Calculated properties

[r²SCAN] triclinic H₃P₇O₉ in P1̄: density = 1.91 g/cm³, cohesive energy (E_coh) = 4.40 eV per atom
[r²SCAN] monoclinic RhTi₂Te₄ in C2/m: max. atomic moment = 0.72 μ_B, saturation magnetization = 0.00 T, Fermi-level spin polarization magnitude = 0.00 %, magnetic energy difference ΔE = E_other − EFM (lowest-energy other order) = -21 meV per magnetic atom
[r²SCAN] Co2Ni in P-3m1, (0001) surface: r2SCAN-calculated energy of nondissociative adsorption of H₂S = -0.49 eV
[HSE06] BaWS4 in P21/c: theoretical minimum direct energy gap = 2.62 eV